RPBE//rev-vdW-DF2 run on HI* → H* + I* step on Si-terminated NbSi2(10-12) carrying a preadsorbed silicon density of 9.8 per nm², 1.53 nm² cell (remark: no saddle, as the path falls straight to the products; the top lies below the separated reactants or products) finished: energy of the proposed path's top above the separately adsorbed products = 1.32 eV, energy of the proposed path's top relative to the gas-phase reactant = 0.00 eV
r2SCAN+rVV10//rev-vdW-DF2 run on reaction AlH(CH3)2* → Al(CH3)2* + H* on Al-terminated γ-TiAl(110) precovered with 3.7 CH3CH(CH3)O per nm², 1.37 nm² cell (remark: the same calculation in rev-vdW-DF2 missed its lab check on clean surfaces' barriers; the layer rearranges into a higher form than its reference, and a lower one may exist; the search may have missed a lower arrangement of the layer; the barrier may be far too high, as the top wasn't joined to the reactant; no saddle, as the path falls straight to the products; the slab's lower magnetic state isn't used; further bonds break past the saddle) finished: energy of the proposed path's top above the separately adsorbed products = 1.53 eV